Computed values

Compound  Theory  Remark  Result
R-3m Bi4Se3(0001) on Fm-3m Cu(111), fit 4  r2SCAN+rVV10  -  work of separation 1.20 J/m²; shortest distance across 2.64 Å; contact potential -0.749 eV
Na (100) deposited on SrTe (100)  r2SCAN+rVV10  this method failed a lab check: work of separation  work of separation 0.261 J/m²